Computed values

We ran rev-vdW-DF2 on HCOOH* → HCOO* + H* on Ru(0001) with 1.3 nm⁻² of preadsorbed 1,3-cyclohexadiene (1.59 nm² cell, chd: 1,3-cyclohexadiene) (remark: this method missed its lab check on clean surfaces' barriers; the search may have missed a lower arrangement of the layer; the clean surface's cell may differ in width) and found that its transition-state destabilisation relative to the clean surface, both energies referenced to the gas (positive = less stable) is -0.08 eV. When the reaction Ir(CH2CHCH2)3* + O* → Ir(CH2CHCH2)2(CH2CHCH)* + OH* on Ir(111) precovered with 7.4 O per nm² (1.61 nm² cell) is calculated with optB88-vdW//rev-vdW-DF2 (remark: the same calculation in rev-vdW-DF2 missed its lab check on clean surfaces' barriers; the barrier may be far too high, as the path may not begin at the reactant's lowest pose; it binds differently on the clean surface; the clean surface's cell may differ in width), the transition-state destabilisation relative to the clean surface, both energies referenced to the gas (positive = less stable) is 1.24 eV.